Computed values

r²SCAN+rVV10 gives the removal of one surface atom as H2O(g) on initially bare anatase TiO2(101), after adsorbing 1.7 HCl per nm² (1.16 nm² cell) (remark: not checked against measurements; an upper bound) a removal energy (at the easiest site found, with any ligands taken from the surface) of 2.15 eV. rev-vdW-DF2 gives an ordered monolayer of the thiol C12H23F3S (R-SH → RS* + ½ H2, R = 12,12,12-trifluorododecyl) on clean Ru(0001) (remark: this kind of calculation missed its lab check) a packing density with the lowest energy per molecule (out of 3.17, 3.97 and 4.54) of 3.17 molecules/nm². rev-vdW-DF2//r²SCAN+rVV10 predicts that MoCl5 adsorbed on a full inhibitor layer of (dimethylamino)trimethylsilane (bound by SiMe3(NMe2) + H* → SiC3H9* + C2H7N; 2.7 per nm²) on amorphous Al2O3 surface with an OH density of 7.2 nm⁻² (1.11 nm² cell) (remark: not checked against measurements; one patch of a glass that a learned potential made; the slab has a lower form) has a molecular adsorption energy (negative if bound) of -0.58 eV. rev-vdW-DF2 gives the reaction SiH2Cl2* → SiH2Cl* + Cl* on Si-terminated C54-TiSi2(111) precovered with 10.3 Cl per nm² (1.36 nm² cell) (remark: not checked against measurements; the surface itself rearranges; the layer rearranges into a lower form than its reference; an adsorbed state may be short-lived; the layer has a lower arrangement that the search missed; may include a further rebuilding of the surface) a reaction energy (each species adsorbed separately) of 0.16 eV. DFT (PBEsol) gives Cl substituting for Si at the Σ5 (310)[001] symmetric tilt grain boundary in fluorite CoSi2 (one solute atom per 0.89 nm²) (remark: not checked against measurements) a segregation energy from a substitutional site in bulk CoSi2 (negative if bound) (most stable site) of -2.03 eV. RPBE gives the Ru adatom on Al-terminated CsCl-type RuAl(210) (ideal cut, lowest-energy termination) (remark: not checked against measurements; its lowest form is Ru on Al's site plus Al adatom; uses lower magnetic states in which it wasn't relaxed) an effective formation energy (against the bulk, stoichiometric crystal at 300 °C) of 1.24 eV. HSE06 hybrid DFT predicts that Mg/Ti co-substituted wurtzite AlN with cation-site fractions of 12.5% Mg and 12.5% Ti (stress-free, one quasi-random Al36Mg6Ti6N48 cell) (remark: the same calculation in r2SCAN+rVV10 missed its lab check) has an optical permittivity perpendicular to c of 4.58 and an optical permittivity along c of 4.86. r²SCAN+rVV10 predicts that Hf0.5Zr0.5O2:Y,Ce (antipolar Pbca, Y = 12.5% of cations, Ce = 6.25% of cations, compensating V_O = 3.12% of O sites) (stress-free, one quasi-random Hf13Zr13Y4Ce2O62 cell) (remark: not checked against measurements; the polar phase is strongly distorted; a more distorted form of the stress-free polar phase is lower) has an energy relative to the polar Pca21 phase of 8.3 meV per formula unit. r2SCAN meta-GGA predicts that O-site H (H_O) in an amorphous InGaZnO4 model cooled at 270 K/ps (charge -1, with H bonded to Ga at 1.58 Å, and 2.64 Å from the nearest O) (remark: a learned potential made the glass; this method's wavenumbers just missed their lab check) has a highest harmonic wavenumber of H of 1828 cm-1 and a Bader charge of H of -0.45 e. scalar-relativistic PBE0 predicts that an isolated pair of neutral S and Ba atoms (lowest electronic state found, classical scattering by the repulsive part of the potential, by centre-of-mass energy) (remark: not checked against measurements) has a momentum-transfer cross section (at 100 eV) of 4.77 Å², a momentum-transfer cross section (at 300 eV) of 2.82 Å², a momentum-transfer cross section (at 1000 eV) of 1.37 Å² and a momentum-transfer cross section (at 3000 eV) of 0.657 Å². HSE06 ΔSCF on r²SCAN+rVV10 geometries gives an Al atom (bonded to 2 C and Cl, and to O of the surface) of intact adsorbed AlMe2Cl on low-cristobalite SiO2 (101) facet carrying trimethylsilyloxy groups at 2.4/nm² and OH at 2.4/nm² (coverage 0.61 per nm²) (remark: not checked against measurements; one of several forms of this termination) a core-level Al 2p3/2 binding-energy shift (relative to Al bonded to 2 C and Cl in gaseous AlMe2Cl) of -2.13 eV. r²SCAN+rVV10 predicts that a surface O atom (bonded to H and 2 Hf; donating an H bond to Br; 0.1 Å above the adsorbate-free surface's top heavy atom) beside reacted HBr (split into Br (on Hf) and H (on O)) on bare (001) surface of monoclinic HfO2 (coverage 0.95 per nm²) (remark: the surface is metastable, as it has a lower form; other products may be lower) has a bond length O-H of 0.97 Å, a shortest bond length O-Hf of 2.08 Å, a longest bond length O-Hf of 2.16 Å and a hydrogen-bond length from H to its acceptor (donated to Br) of 2.49 Å. r2SCAN meta-GGA predicts that interstitial Cu in HfZrO4 (space group P21) (an ordered alloy) has a distance from the Cu atom to its nearest neighbour, O (charge +3) of 1.81 Å and a distance from the Cu atom to its nearest neighbour, O (charge -1) of 1.99 Å. LAK gives La-substituted Si site in an a-SiO2 stack with Ru(0001) electrodes on both sides and 1.1 more O per square nanometre (2.8 Å from the electrode's outer plane at interface 1, at a site bonded to 4 O, 10.5×10¹³ per cm²) (remark: one site in one model; includes another atom's leaving its site; only its sign was checked against measurements) a shift of the electron barrier (positive if the effective work function rises) of 0.28 eV. HSE06-D3//r²SCAN+rVV10 gives SiH3Cl adsorbed on a β-Si3N4(0001) surface terminated with 6.0 NH2 nm⁻² and 6.0 NH nm⁻² (coverage 0.67 per nm², intact) (remark: not checked against measurements) an adsorption energy (negative if bound) of -0.56 eV. optB88-vdW//rev-vdW-DF2 gives the reaction BH2F* → BHF* + H* on Mo(110) (remark: not checked against measurements) a reaction energy (each species adsorbed separately) of -0.27 eV. rev-vdW-DF2 gives solid Ti(C18H24N2)(NMe2)2 (C18H24N2 has SMILES CC1(C)CC(C)(C)CC(c2ccc[n-]2)(c2ccc[n-]2)C1) (molecular crystal, space group P21/c, 4 formula units per primitive cell) a density of 1.239 g/cm³ and a lattice constant along the unique axis of 8.548 Å. rev-vdW-DF2//r²SCAN+rVV10 gives the reaction Zn* + F* + Hacac(g) → Zn(acac)* + HF(g) at the added Zn atom (originally bonded to 5 F) on ZnF2(110) with one added ZnF2 unit (1.65 nm² cell) (remark: not checked against measurements) a reaction energy of the ligand's uptake of -0.84 eV. RPBE//r²SCAN+rVV10 predicts that the reaction O-H* + RuO4 → O-RuO3(OH)* on disordered RuO2 layer on Ru(0001), with 3.8 OH per nm² (a model of ruthenium's native oxide) (1.57 nm² cell) (remark: r2SCAN+rVV10 missed its lab check on barriers; a structure isn't fully relaxed; includes a rearrangement of the surface; its electronic state is in doubt; one patch of a glass that a learned potential made) has an activation barrier (from the adsorbed state) of 0.69 eV. HSE06 on r²SCAN+rVV10 geometries predicts that YScO3 (4H) (stress-free, space group P31c) (remark: not checked against measurements; the 4H hexagonal cell is probably only metastable; the 4H hexagonal cell's phonons weren't tested) has a theoretical band gap of 5.72 eV. r²SCAN+rVV10 gives Sn-doped m-HfO2 (space group P21/c), 6.25 cat.% Sn, with uncompensated O vacancies at 1.56% of O sites (stress-free, one quasi-random Hf30Sn2O63 cell) a monoclinic angle of 98.8 degrees and a volume per cation site of 34.23 Å³. ωB97M-V//ωB97X-D3(BJ) predicts that gas-phase ligand exchange between ZnCl2 and Si2H6 to form ZnHCl and SiH3SiH2Cl has a Eckart tunneling factor at the highest transition state (100 °C) of 1.1, a Eckart tunneling factor at the highest transition state (200 °C) of 1, a Eckart tunneling factor at the highest transition state (300 °C) of 1 and a Eckart tunneling factor at the highest transition state (400 °C) of 1. rev-vdW-DF2 on r²SCAN+rVV10 geometries predicts that one Xe atom on free-standing graphene with a six-atom hole (one ring) whose 6 rim atoms are replaced by N (remark: r2SCAN+rVV10 missed its lab check on the few such cases measured; partly strain, at r2SCAN+rVV10's lattice constant) has an energy relative to the free gas (at the transition state for passing through) of 2.04 eV and a barrier to pass through the sheet from its physisorption well of 2.27 eV. LAK predicts that Y5Si3C (space group P63/mcm) (r2SCAN structure) has a product ρλ of resistivity and mean free path (constant mean free path, along a) of 70.9 ×10⁻¹⁶ Ω m², a product ρλ of resistivity and mean free path (constant mean free path, along c) of 15.3 ×10⁻¹⁶ Ω m² and a product ρλ of resistivity and mean free path (constant mean free path, from the conductivity's mean over directions) of 32.0 ×10⁻¹⁶ Ω m². scalar-relativistic r²SCAN gives an isolated neutral Tc–Sn atom pair (lowest electronic state found, spin-unrestricted) an expectation value of S² (0.8 Å apart) of 0.75, an expectation value of S² (0.9 Å apart) of 0.75, an expectation value of S² (1 Å apart) of 0.75, an expectation value of S² (1.1 Å apart) of 0.76, an expectation value of S² (1.2 Å apart) of 0.76 and an expectation value of S² (1.3 Å apart) of 0.76. r²SCAN+rVV10 gives the reaction GeH3* → GeH* + H2(g) (elimination from an adsorbed fragment; the group's H leaves with one of its own H atoms) at two bonded surface atoms (Ge-GeH3 and Ge-H) on otherwise H-passivated Si(110) surface (1.25 nm² cell) (remark: the surface rearranged as it relaxed) a zero-point correction to the reaction energy (to the separated products) of -0.17 eV. r²SCAN+rVV10 predicts that XeF2 on TiN(111) capped by 1 ML O in the N lattice sites of the next layer (coverage 1.08 per nm², intact) (remark: an idealized termination; at best metastable, as a reacted form is lower in r2SCAN+rVV10) has a shortest nonbonded distance from adsorbate F to surface Ti of 3.28 Å and a largest change in Xe-F bond length on adsorption of 0.008 Å. harmonic transition-state theory on RPBE//rev-vdW-DF2 predicts that the reaction Ta(N(CH3)2)(NH)* → Ta(N(CH3)2)* + NH* on N-terminated ε-TaN(10-11) (remark: the saddle has no imaginary mode on a rigid slab) has a log10 of the forward rate constant in s⁻¹ (200 °C) of 9.1, a log10 of the forward rate constant in s⁻¹ (300 °C) of 9.9, a log10 of the forward rate constant in s⁻¹ (400 °C) of 10.5 and a log10 of the backward rate constant in s⁻¹ (300 °C, per site at unit coverages) of 7.2. harmonic transition-state theory on optB88-vdW//rev-vdW-DF2 predicts that Cl* + H2O* → OH* + HCl* on Si-terminated TaSi2(10-12) (remark: the same calculation in rev-vdW-DF2 missed its lab check on barriers) has a log10 of the forward rate constant in s⁻¹ (200 °C, per site at unit coverages) of 8.3, a log10 of the forward rate constant in s⁻¹ (300 °C, per site at unit coverages) of 9.0, a log10 of the forward rate constant in s⁻¹ (400 °C, per site at unit coverages) of 9.4 and a log10 of the backward rate constant in s⁻¹ (300 °C, per site at unit coverages) of 10.8. B2GP-PLYP-D3(BJ)//ωB97X-D3(BJ) gives gaseous Co(NH2)(chd)⁻ (quartet, anion of: amido(1,3-cyclohexadiene)cobalt) (remark: the doublet is spin-contaminated, so the true gap may differ much; a ground state's spin is unsure) an electronic energy of the doublet relative to the quartet of -0.40 eV. r²SCAN+rVV10 predicts that the reaction BuSH → SBu* + H* (by S-H scission; BuSH = butanethiol) on clean Cu(110) (1.08 nm² cell) has a S-H distance at the transition state (a bond that the reaction breaks) of 1.77 Å, a lower bound on the transition state's imaginary frequency of 946 cm-1 and a zero-point correction to the transition-state energy (relative to the separated reactants) of -0.11 eV. ωB97M-V//r²SCAN+rVV10 gives the reaction Ge2H6(g) + H* → GeH3* + GeH4(g) (exchange with a surface group; the two bonds swap partners) at a surface Si atom on hydrogen-passivated silicon (001) 2×1 surface at −3.0% strain parallel to the surface (2.22 nm² cell) (remark: not checked against measurements; a lower path may exist) an activation barrier (from the adsorbed state) of 3.15 eV, a transition-state energy (relative to the separated reactants) of 2.72 eV, a reverse barrier (from the adsorbed products) of 3.12 eV and an overall barrier (largest rise from any state to a later one, desorption included) of 3.15 eV.